DFT results

When the TiCl4 adsorbate on the Al termination of Al3Ti(110) with an existing CH3 adlayer (7.1 CH3 nm⁻²) (surface cell area 1.4 nm²) is calculated with rev-vdW-DF2 (remark: the layer has a lower arrangement that the search missed; the layer is metastable), the longest Ti-Cl bond length in the adsorbate is 2.19 Å.